Simulation summary

With Eliashberg theory (on r²SCAN's linear response, with PBEsol's spin-orbit correction), we obtain for PtNi2B (#63) a Sommerfeld coefficient γ (r2SCAN, SOC-corrected where applicable) of 5.97 mJ/(mol K²), a r2SCAN superconducting critical temperature from the anisotropic Eliashberg equations with any spin–orbit coupling (SOC) correction applied of 0.0 K, an electron-phonon coupling constant λ of 0.252, a Tc from the isotropic Eliashberg equations using r2SCAN with any SOC correction applied of 0.0 K, an electron–phonon coupling constant times mean square phonon energy (r2SCAN, including any spin–orbit correction) of 184 meV² and an electron-phonon-coupling-weighted log-average phonon energy of 17.3 meV.